* triclinic intermetallic La₂₇MgIr₁₇ in No. 1: r²SCAN theoretical density 9.59 g/cm³, formation energy ΔEcp relative to the most competing phases 40 meV/atom, cohesive energy of the solid 5.78 eV/atom, Fermi-level density of states 0.80 per eV per atom
* orthorhombic SiSe (silicon monoselenide) in No. 36: r²SCAN+D4 theoretical density 3.61 g/cm³, formation energy ΔEcp relative to the most competing phases 48 meV/atom